DFT results

La8Al2Sb2SeS3 (C2/m) by r2SCAN → electronic DOS in a window of about ±0.4 eV centered on the Fermi energy 0.514 states/eV per atom, alloy formation enthalpy from the P2/m parent compounds La4AlSbSe2 and La4AlSbS2 0.971 meV per atom
AlPt3 (Pm-3m, #221), Li substituting for Pt, 1 in 24 by r2SCAN → electronic DOS in a window of about ±0.4 eV centered on the Fermi energy 0.533 states/eV per atom
AlSm3C (Pm-3m, #221), neutral Al vacancy defect, 40-atom cell by HISS → electronic DOS in a window of about ±0.4 eV centered on the Fermi energy 0.360 states/eV per atom, degree of spin polarisation around E_F 47.65 %, largest on-site spin moment 5.009 μB
Zr5Ge3O (P63/mcm) by r2SCAN → electronic DOS in a window of about ±0.4 eV centered on the Fermi energy 0.411 states/eV per atom
Al5Ru (I4/mcm, #140), Si substituting for Al (2-fold site), 2.5% Si by TM → electronic DOS in a window of about ±0.4 eV centered on the Fermi energy 0.437 states/eV per atom
Hf5CuSb3 (P63/mcm) by HSE06 → electronic DOS in a window of about ±0.4 eV centered on the Fermi energy 0.424 states/eV per atom
Pt3Ag3Te8 (R-3m), neutral Pt interstitial, 28-atom cell by r2SCAN → electronic DOS in a window of about ±0.4 eV centered on the Fermi energy 0.463 states/eV per atom
L10 RhV by TM → electronic DOS in a window of about ±0.4 eV centered on the Fermi energy 1.087 states/eV per atom
HfCo2Si2 (I4/mmm, #139), Au substituting for Si, 1 in 10 by OFR2 → electronic DOS in a window of about ±0.4 eV centered on the Fermi energy 0.569 states/eV per atom
ZnCuAgGeTe4 (I-4, #82), Cd substituting for Zn, 1 in 5 by PBEsol → electronic DOS in a window of about ±0.4 eV centered on the Fermi energy 0.184 states/eV per atom
Zn3Ni2Sr (P6/mmm, #191) by BLYP → electronic DOS in a window of about ±0.4 eV centered on the Fermi energy 0.526 states/eV per atom
Cr3Nb2Si (P6_3/mmc, #194), Ta substituting for Nb, 8.33% Ta by PBEsol → electronic DOS in a window of about ±0.4 eV centered on the Fermi energy 0.605 states/eV per atom
Nb2HfB4 (Immm, #71) by LDA → electronic DOS in a window of about ±0.4 eV centered on the Fermi energy 0.181 states/eV per atom
GaScY (P4/nmm, #129) by LDA → electronic DOS in a window of about ±0.4 eV centered on the Fermi energy 1.312 states/eV per atom
ScTe (scandium monotelluride) (P6_3/mmc, #194), Sn substituting for Sc, 25% Sn by TM → electronic DOS in a window of about ±0.4 eV centered on the Fermi energy 0.635 states/eV per atom
PbScBa2O6 (Fm-3m, #225), neutral H interstitial, 40-atom cell by vdW-DF2 (remark: doubtful: the average over energy may be far from the value at the Fermi level itself, and can even change the other way) → electronic DOS in a window of about ±0.4 eV centered on the Fermi energy 0.749 states/eV per atom
IrRh5Pt2Al8 (Fmmm) by MS-PBEl → electronic DOS in a window of about ±0.4 eV centered on the Fermi energy 0.286 states/eV per atom
MgLa4Zn (P4/mmm), Ca substituting for Mg, 1 in 4 by PBEsol → electronic DOS in a window of about ±0.4 eV centered on the Fermi energy 1.264 states/eV per atom
Ru3DyB2 (P6/mmm, #191) by PBEsol → electronic DOS in a window of about ±0.4 eV centered on the Fermi energy 1.373 states/eV per atom, degree of spin polarisation around E_F -53.18 %, largest on-site spin moment 4.830 μB
Pt4SSe4Te3 (Cm, #8), neutral Pt vacancy defect (next to 5 Se and 1 Te), 24-atom cell by r²SCAN+rVV10 → electronic DOS in a window of about ±0.4 eV centered on the Fermi energy 0.319 states/eV per atom
AgYMg2 (F-43m, #216), neutral Y on the Mg site (next to 4 Mg and 4 Y), 32-atom cell by MS-PBEl → electronic DOS in a window of about ±0.4 eV centered on the Fermi energy 0.533 states/eV per atom
Zn3Hf3N (Fd-3m, #227), Sr substituting for Hf, 1 in 12 by r2SCAN (remark: doubtful: the average over energy may be far from the value at the Fermi level itself, and can even change the other way) → electronic DOS in a window of about ±0.4 eV centered on the Fermi energy 0.524 states/eV per atom
Sn3AlAuAg11 (P4/mmm, #123) by HSE06 (remark: doubtful) → electronic DOS in a window of about ±0.4 eV centered on the Fermi energy 0.234 states/eV per atom
ZrY5N6 (C2/m, #12), O substituting for N (site 1 of 2), 1 in 18 by r2SCAN → electronic DOS in a window of about ±0.4 eV centered on the Fermi energy 0.153 states/eV per atom
Hf2RhAu3 (P4mm), neutral Rh vacancy, 24-atom cell by HSE06 → electronic DOS in a window of about ±0.4 eV centered on the Fermi energy 0.311 states/eV per atom
ZnSc4S2 (P2_1/m, #11) by SG4 → electronic DOS in a window of about ±0.4 eV centered on the Fermi energy 0.675 states/eV per atom
A15 Nb3Si (Pm-3n), V substituting for Nb, 1 in 24 by LDA → electronic DOS in a window of about ±0.4 eV centered on the Fermi energy 1.109 states/eV per atom
Rh3Y2Si (R-3m, #166) by HISS → electronic DOS in a window of about ±0.4 eV centered on the Fermi energy 0.386 states/eV per atom
Fe4ZrHf3 (P4/mmm, #123) by PBEsol → electronic DOS in a window of about ±0.4 eV centered on the Fermi energy 0.617 states/eV per atom
Rh3La2MgGe4 (P-4m2, #115), neutral Rh vacancy defect (5-fold site), 30-atom cell by HSE06 → electronic DOS in a window of about ±0.4 eV centered on the Fermi energy 0.461 states/eV per atom
NbW3S7Se (P3m1), neutral S vacancy (site 3 of 7), 36-atom cell by r²SCAN+D3(BJ) → electronic DOS in a window of about ±0.4 eV centered on the Fermi energy 0.210 states/eV per atom
GaCu4P10 (R3m, #160), Ag substituting for Cu (6-fold site), 1 in 8 by r2SCAN → electronic DOS in a window of about ±0.4 eV centered on the Fermi energy 0.333 states/eV per atom